DFT results

O vacancy with added NH near the interface of amorphous HfO₂ on amorphous SiO₂, depth in a-HfO₂ = 0.3 Å, relative to interface 1 / HISS (remark: one site in one model; a metastable level in HSE06; the glass itself may hold the carrier; the same calculation in HSE06 missed its lab check) / thermodynamic transition level ε(0/-1) relative to the valence band maximum of amorphous HfO₂ 6.10 eV
hydrogen interstitial near the heterointerface of an amorphous HfO₂ film on amorphous Al₂O₃, d = 2.7 Å from interface 1 into a-HfO₂, bonding: 1 O (q = +1), 2 Hf (q = -1) / HISS (remark: one site in one model; a metastable level in HSE06; includes a wider rearrangement of the stack; the H stays a proton, with its electrons on the stack's own atoms; its depth differs with its charge; the same calculation in HSE06 missed its lab check) / thermodynamic transition level ε(+1/0) relative to the valence band maximum of amorphous HfO₂ 5.69 eV